DFT results

Crystal; Space group; Functional; ρλ along the worst axis [×10⁻¹⁶ Ω m²]
Fe1 Ga2 Pd4 Zn1; P4/mmm, #123; r2SCAN meta-GGA; 22.8
Cu1 Ge1 Rh1; P4/nmm, #129; r2SCAN meta-GGA; 34.7